Simulation summary

Crystal, Space group, Case, Method, Remark, Result
"O-covered Mo(110) (0.50 ML, threefold sites, 2×1)", -, "N atom (in C9H17N2Zr; bonded to 2 C and Zr) of reacted ZrCp(NMe2)3 (split into C9H17N2Zr (on Mo and O) and C2H6N (on Mo)), coverage 0.89 × 10¹⁴ cm⁻²", PBEsol ΔSCF on r2SCAN+rVV10 geometries, "its lab check passed, but had no case like this; other products may be lower", nitrogen 1s electron binding energy below the Fermi level after calibration against a single experimental peak 398.07 eV
interface-adjacent O vacancy for o-Hf₀.₅Zr₀.₅O₂(100) on a-SiO₂, -, "0.3 Å into the orthorhombic Hf0.5Zr0.5O2 from interface 1, total charge 0, reaction: the O vacancy + H2 → 2 H on its cations", r2SCAN+rVV10, one path at one site in one model; the bonds that change differ from those named; not checked against measurements, transition-state energy relative to the isolated neutral site and gas-phase H₂ 1.26 eV; formation energy of the final state from the neutral site and gas-phase H₂ -0.44 eV
α-quartz SiO2, P3221, "C on O's site next to C on Si's site, charge +1, spin 1/2, about C1 symmetry, nucleus: O with 1 C at 1.28 Å and 1 Si at 1.71 Å, 2.41 Å from the atom with the most spin", DD-PBE0 on HSE06 geometries, -, ¹⁷O A_iso -9.16 MHz; anisotropic ¹⁷O hyperfine coupling constant b (A∥ = a + 2b) -8.97 MHz; ¹⁷O quadrupole coupling constant -8.51 MHz; spin density integrated over the atom's Voronoi cell 0.044 electrons
gas-phase dissociation PH(NHMe)2 → P(NHMe)2 + H, -, -, B2GP-PLYP-D3(BJ)//ωB97X-D3(BJ), not checked against measurements, BDE at 0 K 3.20 eV
O vacancy near the amorphous Al₂O₃/amorphous SiO₂ interface, -, "d = 3.0 Å from interface 2 into a-SiO₂, local coordination 2 × Si", HSE06, one site in one model; not converged with the cell's size; this method missed its lab check, thermodynamic transition level ε(+2/0) relative to the valence band maximum of amorphous Al₂O₃ 2.27 eV; CTL (+2/0) depth below the a-Al₂O₃ CBM 3.17 eV; thermodynamic transition level ε(+2/0) relative to the valence band maximum of amorphous SiO₂ 2.76 eV; CTL (+2/0) depth below the a-SiO₂ CBM 4.72 eV
the aqueous oxidation of the Si-Sn bond of SiF3-SnH3 (a cluster model of SiGeSn) by H2O2, -, "3 further explicit waters, etchant at 1 mol/L, multistep oxidation", B3LYP-D4/C-PCM, this method missed its lab check, ΔG(lower → upper point) at T = 25 °C using the barrier-determining pair from ωB97M-V 68.6 kJ/mol
gaseous MoO2(OMe), -, name: methoxodioxomolybdenum, ωB97X-D3(BJ), -, vibrational zero-point energy 1.308 eV; lowest harmonic wavenumber ν̃_min 56 cm-1; highest harmonic frequency 3141 cm-1
one Cu atom on free-standing monolayer graphene with three missing atoms forming a trivacancy, -, where the adatom comes to rest, r2SCAN+rVV10, -, "Bader effective charge of Cu, positive for electron loss 0.74 e; site-projected moment of Cu (Hirshfeld scheme) 0.04 μ_B; net spin moment 1 μ_B; nearest-neighbour Cu–C distance 1.82 angstrom"
ordered Ge₀.₂₅Si₀.₇₅, No. 115, "Cd_{Ge} center, ordered phase of the alloy", r2SCAN with HSE06 band edges, a further charge may be stable; this method missed its lab check, most positive stable charge 0.00 e
Ca₃Au₄, No. 148, geometry optimized at the r²SCAN level, HSE06 + Boltzmann transport with a constant mean free path, not checked against measurements, three-axis-averaged transverse orbital Δρ/ρ(0) at Bℓ = 100 T nm (ℓ the mean free path) 4.7 %; three-axis-averaged transverse orbital Δρ/ρ(0) at Bℓ = 1000 T nm (ℓ the mean free path) 98 %; orbital Δρ∥/ρ0 averaged over three axes at Bℓ = 100 T·nm 2.4 %; orbital Δρ∥/ρ0 averaged over three axes at Bℓ = 1000 T·nm 40 %
rutile TiO2 with 2 Al for Ti and 1 O vacancy in 8 formula units, -, "lowest arrangement found, (110) film at +1% biaxial strain, space group Cm", PBEsol, not checked against measurements, "strain energy E_strain relative to the zero-stress cell 9.1 meV per formula unit; average biaxial stress (+ tensile, − compressive) 4.6 GPa"
gaseous Rh(thd)(CO), -, "name: carbonyl(2,2,6,6-tetramethyl-3,5-heptanedionato)rhodium", ωB97X-D3(BJ), -, "Rh partial atomic charge (Hirshfeld) 0.26 e; Hirshfeld charge on the 2,2,6,6-tetramethyl-3,5-heptanedionato ligand -0.18 e; Hirshfeld charge on the CO ligand -0.08 e"
diamond cubic Si, No. 227, "Bᵢ center, charge 0, spin 1/2, about Cs symmetry, nucleus: Si with 1 B at 2.02 Å and 3 Si at 2.35 to 2.38 Å, 2.02 Å from the atom with the most spin", PBEsol on HSE06 geometries, this charge is never the stable one, spin density integrated over the atom's Voronoi cell 0.015 electrons
gas-phase reaction Si(OH)(OtBu)3 + HF → SiF(OH)(OtBu)2 + tBuOH, -, -, r2SCAN-D4//PBE0-D3(BJ), not checked against measurements; the barrier from the reactants' complex may be much higher, "apparent enthalpy barrier of the single step at 298 K, relative to infinitely separated reactants 41.8 kJ/mol"
"amorphous HfO₂ bearing 6.7 OH per nm², with adsorbed SiH₃", -, molecularly adsorbed at 0.84 per nm², RPBE-D3//r2SCAN+rVV10, "not checked against measurements; one small patch, and a learned potential made the glass", "E_slab+ads − E_slab − E_ads,free -0.67 eV"
amorphous In-Ga-Zn oxide (In:Ga:Zn = 1:3:6), -, "O atom (bonded to 2 In and 1 Zn at 1.97 to 2.15 Å), defect-free, quenched sample 4", r2SCAN with semicore states, such values missed their lab check; a learned potential made the glass, ¹⁷O C_Q -2.83 MHz